Simulation summary

Q: What does TPSS give for Y3AlN4 [Pm-3m, #221] (remark: doubtful: it includes the strain energy of another functional's geometry)?
A: The E_mix (ref. YN and AlN, both Fm-3m) is 292.2 meV/atom.